First-principles data

| Crystal | Space group | Theory | Remark | Alloy formation enthalpy from the P4mm parent compounds Pb2ZrSnO6 and Ba2ZrSnO6 [meV per atom] |
|---|---|---|---|---|
| BaPbZrSnO6 | Pmm2 | DFT (LDA) | doubtful: the cell and its end members may not have kept one structure | 5.437 |